Crystal; System; Theory; Remark; Result
the reaction CH3OH* → CH2OH* + H* on Ru(0001) precovered with 1.3 PhEt per nm²; 1.59 nm² cell, PhEt: ethylbenzene; rev-vdW-DF2; this method missed its lab check on clean surfaces' barriers; "activation barrier from the adsorbed reactant 0.75 eV; reverse activation barrier from the separately adsorbed products 1.05 eV"
(2,4-dimethylpentadienyl)(ethylcyclopentadienyl)ruthenium adsorbed on amorphous SiO2 with 4.1 F per nm²; coverage 0.69 per nm², intact; HSE06-D3//r²SCAN+rVV10; "not checked against measurements; one small patch, and a learned potential made the glass; the surface is metastable, as it has a lower form"; adsorption energy (negative if bound) -0.86 eV
P21/c Hf0.5Zr0.5O2 with 6.25% of the cations replaced by Ge and 6.25% by Ti; no applied stress, one SQS realization with cell contents Hf14Zr14Ge2Ti2O64; r²SCAN+rVV10; not checked against measurements; "Hill bulk modulus 181 GPa; Hill shear modulus 85 GPa"
single Ru adatom on Mo(110) with Sb in a quarter of its top layer; -; r²SCAN+rVV10; "not checked against measurements; the adatom is partly embedded, or the surface buckles under it; the added element's arrangement is assumed"; "hopping diffusion barrier in the easiest direction 1.085 eV; barrier for exchange with a surface atom 0.271 eV"